Calculated properties

formula	symmetry	method	bulk modulus [GPa]
Y2Se	Cmcm	r2SCAN+rVV10	63
Mo3Mn3B8	Pmm2	r2SCAN	230
Tb3InS	Pnma	r2SCAN+rVV10	69
Mg3CuZn2Sn3	P3m1	r2SCAN	62
Ti6GaC	R-3	r2SCAN	128
Ti2GeSi3	Pmmn	PBEsol	135
MnIn15Se16S8	P1	r2SCAN+rVV10	17
beta-strontium orthosilicate	-	r2SCAN	92
MnNi4Zn3	P4/mmm	r2SCAN	166
Li3CuAg4	I4/mmm	r2SCAN	60
Y6UO12	R-3	r2SCAN	147
BaRhBi2	Cmcm	r2SCAN+rVV10	60